fourth transition state in the aqueous oxidation of the Ga-As bond of Ga(OH)2(H2O)-AsH2 (a cluster model of GaAs) by HO2⁻, 3 further explicit waters, etchant at 1 mol/L, multistep oxidation; at this point: Ga-As breaks and 2 H transfers; B3LYP-D4/C-PCM; Ga-As distance (bond to the leaving group): 2.577 Å; magnitude of the imaginary frequency: 418 cm-1